At the HSE06 with spin–orbit coupling level, holes in NaLiSe in Pnma shows a Seebeck coefficient at 900 K and a carrier concentration of 1e+18 cm⁻³ of 721 μV/K, a Seebeck coefficient at 900 K and a carrier concentration of 1e+19 cm⁻³ of 523 μV/K, a Seebeck coefficient at 900 K and a carrier concentration of 1e+20 cm⁻³ of 328 μV/K and a Seebeck coefficient at 900 K and a carrier concentration of 1e+21 cm⁻³ of 152 μV/K. According to HSE06 with spin–orbit coupling, hole transport in monoclinic AgPS3 in C2/m has a Seebeck coefficient at 900 K and a carrier concentration of 1e+18 cm⁻³ of 786 μV/K, a Seebeck coefficient at 900 K and a carrier concentration of 1e+19 cm⁻³ of 588 μV/K, a Seebeck coefficient at 900 K and a carrier concentration of 1e+20 cm⁻³ of 390 μV/K and a Seebeck coefficient at 900 K and a carrier concentration of 1e+21 cm⁻³ of 192 μV/K. According to r²SCAN with spin–orbit coupling, holes in BaAl2Si2O8 in P21/c (remark: The holes are so heavy that they may hop rather than move in bands, which the calculation assumes) has a Seebeck coefficient at 900 K and a carrier concentration of 1e+18 cm⁻³ of 859 μV/K, a Seebeck coefficient at 900 K and a carrier concentration of 1e+19 cm⁻³ of 661 μV/K, a Seebeck coefficient at 900 K and a carrier concentration of 1e+20 cm⁻³ of 463 μV/K and a Seebeck coefficient at 900 K and a carrier concentration of 1e+21 cm⁻³ of 263 μV/K. At the HSE06 with spin–orbit coupling level, hole transport in rhombohedral Ba3In(BO3)3 in R-3 (remark: The holes are so heavy that they may hop rather than move in bands, which the calculation assumes) shows a Seebeck coefficient at 900 K and a carrier concentration of 1e+18 cm⁻³ of 846 μV/K, a Seebeck coefficient at 900 K and a carrier concentration of 1e+19 cm⁻³ of 648 μV/K, a Seebeck coefficient at 900 K and a carrier concentration of 1e+20 cm⁻³ of 449 μV/K and a Seebeck coefficient at 900 K and a carrier concentration of 1e+21 cm⁻³ of 248 μV/K.